DFT results

Task: estimate the VASP (PBEsol with hybrid band edges) result for GaP:Mg (N_Mg = 10^17.05 cm⁻³, T_growth = 850 °C, anion share = 0.55).
Answer: log10 of the hole concentration in cm⁻³ 17.03, acceptor binding energy 0.0392 eV, log10 of the number of compensating elementary charges per cm³ 13.79 and supersaturation Δμ -0.345 eV

Q: What does VASP (PBEsol with hybrid band edges) give for MoS2 incorporating 10% WS2 and 10^20.6 tantalum atoms per cm³, grown at 800 °C with anion share 1 under a hydrogen pressure of 10^−2 bar and subsequently heat-treated at 500 °C (remark: hydrogen from H2 or its compound with the anion, whichever gives it the lower chemical potential)?
A: The log10 of the hole concentration in cm⁻³ is 20.60, the base-10 logarithm of the equilibrium solubility in cm⁻³ is 20.22 and the supersaturation Δμ is 0.422 eV.

Q: What does HSE (33% exact exchange) defect energies in mass action give for CuI, doped with 10^18.5 cm⁻³ Li, grown at 291 °C with anion share 1?
A: The log10 of the hole concentration in cm⁻³ is 20.72, the log10 of the number of compensating elementary charges per cm³ is 12.22, the base-10 logarithm of the equilibrium solubility in cm⁻³ is 20.61 and the supersaturation Δμ is -0.237 eV.

Task: estimate the VASP (PBEsol with hybrid band edges) result for aluminum-doped 4H-SiC with a doping concentration of 10^19.55 cm⁻³, grown at 1700 °C and anion share 1.
Answer: log10 of the hole concentration in cm⁻³ 17.11, acceptor binding energy 0.354 eV, log10 of the number of compensating elementary charges per cm³ 16.71 and supersaturation Δμ -0.0596 eV

Task: estimate the HSE06 defect energies with mass action result for WS2:Nb (N_Nb = 10^20.5 cm⁻³, T_growth = 1100 °C, anion share = 0.8).
Answer: log10 of the hole concentration in cm⁻³ 20.50, base-10 logarithm of the equilibrium solubility in cm⁻³ 20.66 and supersaturation Δμ -0.111 eV

Task: estimate the DFT code (r2SCAN) result for ZnTe:Li (N_Li = 10^15 cm⁻³, T_growth = 800 °C, anion share = 1).
Answer: log10 of the hole concentration in cm⁻³ 19.04, log10 of the number of compensating elementary charges per cm³ 13.13 and supersaturation Δμ -1.42 eV

Q: What does VASP (PBEsol with hybrid band edges) give for GaAs:Mg (N_Mg = 10^18.33 cm⁻³, T_growth = 900 °C, anion share = 0.55)?
A: The log10 of the hole concentration in cm⁻³ is 18.33, the log10 of the number of compensating elementary charges per cm³ is 15.37 and the supersaturation Δμ is -0.294 eV.

Task: estimate the DFT code (r2SCAN) result for GaSe, doped with 10^17.5 cm⁻³ Zn, grown at 700 °C with anion share 1.
Answer: log10 of the hole concentration in cm⁻³ 16.94, acceptor binding energy 0.149 eV, base-10 logarithm of the equilibrium solubility in cm⁻³ 17.73 and supersaturation Δμ -0.0812 eV